Computed values

Calculations on Ce2CoSe4 [P21] with r²SCAN yield a ΔEf of -1.6 eV/atom.
With r2SCAN+U+rVV10, we obtain for Fe2O(SO4)2·8H2O [P-1] a ΔEf of -1.2 eV/atom.
With r2SCAN+rVV10, we obtain for SrLuAgTe3 [Cmcm, #63] a ΔEf of -1.4 eV/atom.
With r²SCAN, we obtain for MoNi2Cu [Pmmn, #59] (remark: the magnetic order is undecided) a maximum atomic magnetic moment μ_max of 0.15 Bohr magnetons, a μ0M of 0.11 T, an absolute DOS spin polarization at EF of 5 % and an energy gain of the FM state over the most stable alternative spin configuration of 1 meV per magnetic atom.
Calculations on Ru6Si [P21/m] with r²SCAN yield a net spin moment of 0.0 μB/atom.
With r²SCAN, we obtain for CaGaSb2 [Cm] a calculated density of 4.96 g cm⁻³, a decomposition energy ΔEd (compound minus competing phases) of 57 meV atom⁻¹, an energy of cohesion of 3.12 eV/atom and a density of states at the Fermi energy of 0.08 per eV per atom.
Calculations on Ag2CuO(SeO3) [P-1, #2] with r2SCAN+rVV10 yield a maximum atomic magnetic moment μ_max of 0.59 Bohr magnetons, a μ0M of 0.00 T and an energy gain of the FM state over the most stable alternative spin configuration of -55 meV per magnetic atom.
With r2SCAN+rVV10, we obtain for Zr3TaS8 [R-3m, #166] a ΔEf of -1.6 eV/atom.
Calculations on Y3NiO6 [Pbam] with r2SCAN+U yield a net spin moment of 0.0 μB/atom.
Calculations on BaCo2NbN3 [P4/nmm, #129] with r²SCAN (remark: the magnetic order is undecided) yield a net spin moment of 0.4 μB/atom.
Calculations on NaFe5O8 [Cm, #8] with r2SCAN+U yield a ΔEf of -1.7 eV/atom.
Calculations on Zr2SBr2 [P6_3/mmc, #194] with r2SCAN+D4 yield a K0 of 44 GPa.
With r2SCAN+rVV10, we obtain for Si2Sb2Te [P21/m] a volume of 30 Å^3/atom.
With r2SCAN+rVV10, we obtain for Sc3AlTe6 [Cm] (no spin) a ΔEf of -1.2 eV/atom.
With r2SCAN+U, we obtain for Mn3FeV2F12 [P2, #3] a net spin moment of 0.7 μB/atom.
Calculations on Bi2Ni2S5 [P3, #143] with r2SCAN+rVV10 yield a volume of 21 Å^3/atom.
With r²SCAN, we obtain for a (100)-oriented surface of GaGe14As [F-43m, #216] a surface formation energy of 1.0 J m-2.
Calculations on Sb2SiS6 [P2/c, #13] with r2SCAN+rVV10 yield a volume of 26 Å^3/atom.
With r²SCAN, we obtain for cubic perovskite SrCoO3 [Pm-3m] a shear elastic modulus of 76 GPa and a tensile modulus of 196 GPa.
With r²SCAN, we obtain for a (310)-oriented surface of Fe3Ir5B2 [P4/mbm, #127] a surface formation energy of 2.2 J m-2.
With r²SCAN, we obtain for Lu3Sc2Al3O12 [Ia-3d] a shear elastic modulus of 92 GPa and a tensile modulus of 235 GPa.
With r²SCAN, we obtain for Ga2O3 [I4/m, #87] a calculated density of 4.47 g cm⁻³, a decomposition energy ΔEd (compound minus competing phases) of 172 meV atom⁻¹ and an energy of cohesion of 4.75 eV/atom. Experiment gives Ga2O3 (C2/m) a cohesive energy of 4.94 eV per atom (heats of formation). Experiment gives Ga2O3 (α, R-3c) a density of 6.44 g/cm³ (X-ray density).
With r2SCAN+DMFT at 600 K with a fixed double counting, paramagnetic, we obtain for LuFeC [P4_2/mmc, #131] (double counting: fixed, bands: r2scan, kelvin: 600) a paramagnetic DMFT band gap of 0.0 eV, a maximum persistent local magnetic moment along one axis in the paramagnetic state (DMFT) of 0.92 Bohr magnetons and a largest equal-time local moment along one axis in DMFT of 1.91 Bohr magnetons.
With r2SCAN+rVV10, we obtain for Ti2AsF [P4mm] a calculated density of 4.82 g cm⁻³, a decomposition energy ΔEd (compound minus competing phases) of 187 meV atom⁻¹, an energy of cohesion of 5.17 eV/atom and a density of states at the Fermi energy of 0.53 per eV per atom.